Simulation summary

crystal & case & theory & remark & result \\
\hline
CH3CH2C(C)(O)CHCHC adsorbed on Rh(211) & - & rev-vdW-DF2 & - & net Bader charge on the adsorbate -1.03 e; work function change on adsorption (one adsorbate per 1.07 nm²) -0.47 eV; highest harmonic wavenumber of the adsorbate 3085 cm-1 \\
gas-phase dissociative electron attachment e⁻ + Se(vinyl)Cl → SeCl + C2H3⁻ & - & ωB97M-V//ωB97X-D3(BJ) & not checked against measurements & thermochemical threshold energy at 0 K 2.30 eV \\
gas-phase dissociative attachment (e + MoO$_{2}$(NH$_{2}$)$_{2}$ → NH$_{2}$ + MoO$_{2}$(NH$_{2}$)⁻) & - & CCSD(T)//ωB97X-D3(BJ) & not checked against measurements; some of this molecule's thresholds have a large triples correction & thermochemical threshold energy at 0 K 2.08 eV \\
(La, Nb)-codoped t-HfO$_{2}$ (P42/nmc) with dopants on 6.25% and 6.25% of cation sites, respectively & clamped to the polar phase's (001) plane at 0% biaxial strain, in its own lowest orientation, one quasi-random Hf28La2Nb2O64 cell & r2SCAN+rVV10 & this method missed its lab check; the tetragonal cell is distorted, and is tetragonal only on average & mean static permittivity (at fixed strain) 65.9; static permittivity normal to the film (at fixed strain, with its fourfold axis in the film's plane) 94.2; lowest principal static permittivity (at fixed strain) 19.9; middle principal static permittivity (at fixed strain) 54.2; highest principal static permittivity (at fixed strain) 123.8 \\
α-cristobalite SiO$_{2}$(101) with 4.9 single Si-OH groups per nm² & reaction O-H* + SiMe2(NMe2)2 → O-SiMe2(NMe2)* + HNMe2 (first ligand exchange), 1.63 nm² cell & r2SCAN+rVV10 & not checked against measurements; includes a rearrangement after desorption; the by-product is still bonded & desorption energy of the gaseous product -0.48 eV \\
reaction [NiCl2]2(g) + 8/7 SiH3CH3(g) → Ni2Si(s) + 1/7 SiCl4(g) + 8/7 CH3(g) + 24/7 HCl(g) & - & optB88-vdW//rev-vdW-DF2 & this method missed its lab check, putting depositions too far uphill & electronic reaction energy -1.07 eV; reaction free energy with each gas at 1 bar (200 °C) -2.47 eV; reaction free energy with each gas at 1 bar (300 °C) -2.73 eV; reaction free energy with each gas at 1 bar (400 °C) -2.99 eV \\
clean TiN(100) surface & reaction [C4H9S]* + MoF6 → F* + [C4H9S]MoF5 at a full inhibitor layer of butanethiol (bound by BuSH → C4H9S* + ½ H2; 5.6 per nm²), less one molecule per cell,, 1.78 nm² cell, gas at 10 Pa & transition-state theory on rev-vdW-DF2//r2SCAN+rVV10 & not checked against measurements; from a constrained structure, not a true saddle; the adsorbed precursor is ionized, so this holds only at about one per cell; the products lie above the transition state; the reference layer relaxed to a lower form; the top may be a constrained point on the way into the layer; with estimated vibrations & log10 of the rate constant of the reaction from the adsorbed state in s⁻¹ (400 °C) 10.4 \\
bare amorphous Al2O3 & surface O atom (bonded to H and 2 Al; donating an H bond to F; 0.2 Å below the adsorbate-free surface's top heavy atom) beside reacted HF (split into F (on Al) and H (on O)), coverage 0.90 per nm² & r2SCAN ΔSCF on r2SCAN+rVV10 geometries & its lab check passed, but had no case like this; one small patch, and a learned potential made the glass; other products may be lower & core-level O 1s binding energy (from the vacuum level of the adsorbate-free surface, calibrated to one measured line) 538.16 eV; core-level O 1s binding-energy shift (relative to the substrate's own line) 1.29 eV; initial-state part of the O 1s shift (relative to the substrate's own line) 0.50 eV; final-state (screening) part of the O 1s shift (relative to the substrate's own line) 0.79 eV \\
H-Si(110) surface with each top Si atom singly terminated & etch step (*Si)(*SiH)2SiF + HF(g) + HF(g) → (*SiH)2SiF2 + *SiH + HF(g) (HF breaking the Si-Si back bond, with a second HF as the proton's relay), 1.25 nm² cell & HSE06-D3(BJ)//r2SCAN+rVV10 with a CCSD(T) cluster correction & r2SCAN+rVV10 missed its lab check on barriers & activation barrier (from the adsorbed state) 2.12 eV; transition-state energy (relative to the separated reactants) 1.52 eV; reverse barrier (from an intermediate) 2.68 eV \\
gas-phase WHF$_{4}$ fragmenting into WHF$_{3}$ and atomic fluorine & - & PBE0-D3(BJ)//ωB97X-D3(BJ) & not checked against measurements & bond dissociation energy at 0 K 4.82 eV \\
PH$_{2}$ on the silicon-terminated PtSi(011) surface, Miller index referred to axes b < a < c & - & optB88-vdW//rev-vdW-DF2 & the same calculation in rev-vdW-DF2 missed its lab check & formation energy (against PH3(g) and H2(g)) -1.03 eV \\
SiCl$_{3}$F* on Si-terminated Mo$_{5}$Si$_{3}$(110) & - & RPBE//rev-vdW-DF2 & the same calculation in rev-vdW-DF2 missed its lab check & adsorption energy (negative if bound) 0.21 eV; formation energy (against HF(g), SiH4(g), HCl(g) and H2(g)) -3.00 eV \\